Crystal  Symmetry  System  Functional  Formation enthalpy [eV]
sodium hexafluorobismuthate  R-3, rhombohedral  neutral Bi vacancy, in the bismuth-rich limit  r2SCAN+rVV10  13.77
Ti4C3N  Pm-3m, cubic  neutral N vacancy, in the nitrogen-rich limit  r2SCAN meta-GGA  3.03
zinc thioaluminate  I-4, tetragonal  neutral S vacancy, in the sulfur-rich limit  r2SCAN meta-GGA  3.89
Cu3Au-type MnPt3  -  neutral Pt vacancy, in the platinum-rich limit  r2SCAN meta-GGA  1.83